Calculated properties

When hafnium selenite (Hf(SeO<sub>3</sub>)<sub>2</sub>) (C2/m, monoclinic) (orbitals: Hf O Se) is calculated with r²SCAN+rVV10, the Se p-projected share of the lowest unoccupied states of the isolated monolayer is 19 %.